Simulation summary

Formula  Symmetry  System  Method  Result
(110) AlCoIrMg surface  F-43m  4.2 Å film  PBEsol  work function φ 3.8 eV
B2NP  Pmc21  (110) surface, 10.0 Å film  WC  electron affinity 4.2 eV
MoVS3Se  P1  -  TASK  electronic density of states near the Fermi level (within about 0.4 eV) 0.458 states/eV per atom
CuPdMgO4  Imma  neutral Cu monovacancy, 28-atom cell, from the pure elements  MACE-MPA-0 (machine-learned potential)  formation energy 1.7 eV
Ga2In3P2Sb3  C2  neutral Ga monovacancy, 30-atom cell  r2SCAN  mean outward displacement of first-shell atoms from the defect site -0.300 angstrom; maximum atomic displacement in the host lattice 0.386 angstrom
cesium peroxide (CsO)  Cmce  -  MS1  calculated Eg^dir 2.373 eV
(101) Pd2La2O5 surface  P42/m  8.5 Å film  HISS  calculated energy gap 2.7 eV
selenium monosulfide (SeS)  P212121  Sb substituting for S (site 2 of 2), 1 in 16  LDA  total magnetization of the cell 0.956 μ_B; largest local magnetic moment (spin contribution) 0.338 μ_B